{"formula": "P4/nmm LaOBr (001) grown on Fm-3m Pt (100)", "xc": "r²SCAN+rVV10", "remark": "an idealized interface; this method failed its lab check", "reciprocal of the frozen-ion interface capacitance per unit area [m²/F]": -1.5, "excess equivalent oxide thickness Δt_eq at fixed ionic positions [Å]": -0.5}
{"formula": "Pm-3m BaZrO3 (110) grown on Pm-3m NiAl (110)", "xc": "r²SCAN+rVV10", "remark": "an idealized interface; this method failed its lab check", "reciprocal of the frozen-ion interface capacitance per unit area [m²/F]": 0.2, "excess equivalent oxide thickness Δt_eq at fixed ionic positions [Å]": 0.1}
{"formula": "P-3m1 Ca(OH)2(0001) on Fm-3m Rh(111)", "xc": "r²SCAN+rVV10", "remark": "an idealized interface; this method failed its lab check", "reciprocal of the frozen-ion interface capacitance per unit area [m²/F]": -0.8, "excess equivalent oxide thickness Δt_eq at fixed ionic positions [Å]": -0.3}
{"formula": "P-3m1 Mg(OH)2 (0001) grown on Fm-3m TaC (100)", "xc": "r²SCAN+rVV10", "remark": "an idealized interface; this method failed its lab check", "reciprocal of the frozen-ion interface capacitance per unit area [m²/F]": 2.6, "excess equivalent oxide thickness Δt_eq at fixed ionic positions [Å]": 0.9}
{"formula": "Fd-3m La2Hf2O7 (110) grown on Fm-3m Ag (111)", "xc": "r²SCAN+rVV10", "remark": "an idealized interface; this method failed its lab check", "reciprocal of the frozen-ion interface capacitance per unit area [m²/F]": 6.1, "excess equivalent oxide thickness Δt_eq at fixed ionic positions [Å]": 2.1}
{"formula": "Pmc2_1 ScAlN2 (010) grown on Pm-3m RuAl (110)", "xc": "r²SCAN+rVV10", "remark": "an idealized interface; this method failed its lab check", "reciprocal of the frozen-ion interface capacitance per unit area [m²/F]": -1.0, "excess equivalent oxide thickness Δt_eq at fixed ionic positions [Å]": -0.3}
{"formula": "Pnma LaYO3 (100) grown on P-6m2 WN (10-10)", "xc": "r²SCAN+rVV10", "remark": "an idealized interface; this method failed its lab check", "reciprocal of the frozen-ion interface capacitance per unit area [m²/F]": 1.5, "excess equivalent oxide thickness Δt_eq at fixed ionic positions [Å]": 0.5}
{"formula": "Fd-3m La2Zr2O7 (110) grown on Fm-3m Al (110)", "xc": "r²SCAN+rVV10", "remark": "an idealized interface; this method failed its lab check", "reciprocal of the frozen-ion interface capacitance per unit area [m²/F]": 1.1, "excess equivalent oxide thickness Δt_eq at fixed ionic positions [Å]": 0.4}